{"compound": "vacuum-separated HfO2 (010) slab containing 4 cation layers and constructed from the monoclinic structure (space group P21/c)", "system": "pristine surface", "method": "r²SCAN+rVV10", "remark": "not checked against measurements; it may have no barrier to the lower form; only metastable", "mean effective coordination number CN_eff for cation plane 1 from the top surface and its counterpart from the bottom surface": 4.7, "mean effective coordination number CN_eff for cation plane 2 from the top surface and its counterpart from the bottom surface": 6.4}
{"compound": "loss of one H atom from adsorbed CH3CH2C to the Co/Si-terminated CoSi(100) surface, leaving CH3CHC* and H*", "method": "rev-vdW-DF2", "dTS(C-H), breaking bond [angstrom]": 1.67, "magnitude of the imaginary frequency at the transition state in the rigid-slab approximation [1/cm]": 626, "net atomic Bader charges summed over the adsorbate in the transition state [e]": -1.51, "E_ZPE(TS) − E_ZPE(IS) [eV]": -0.12}